Simulation summary

| Compound | Symmetry | Theory | Result |
|---|---|---|---|
| orthorhombic copper nickel oxide Cu2NiO4 | Fdd2 | r2SCAN+U | average QTAIM charge of Cu 1.27 e; average QTAIM charge of Ni 1.40 e; average QTAIM charge of O -0.98 e |
| La4AuZn | Pnma | DFT (r2SCAN) | average QTAIM charge of La 0.92 e; average QTAIM charge of Au -1.99 e; average QTAIM charge of Zn -1.68 e |